Simulation summary

C$_2$H$_5$* → CH$_3$* + CH$_2$* on Si-terminated IrSi(011) (b < a < c); RPBE//rev-vdW-DF2 (remark: not checked against measurements); Δ$_r$E for separately adsorbed species: 0.24 eV
RuHOF$_3$(ads) → RuOF$_3$(ads) + H(ads) on the Ru(0001) surface; RPBE//rev-vdW-DF2 (remark: this method puts whole depositions too far uphill); Δ$_r$E for separately adsorbed species: -0.53 eV